Computed values

[ωB97M-V/SMD//B3LYP-D4 with no outer waters] [Al(C10H13N2O8)(H2O)] in aqueous solution, octahedral, singlet, ligand bound by 2 amine N and 3 carboxyl O, protonated at carboxyl O; ligand, in any protonation state: ethylenediaminetetraacetate: WBI(Al–O_carboxyl) = 0.43, smallest Wiberg bond order of the Al–N(amine) bonds to the ligand = 0.29, highest Wiberg bond order from Al to the ligand's amine N = 0.31, Wiberg index of the aluminum–water bond = 0.39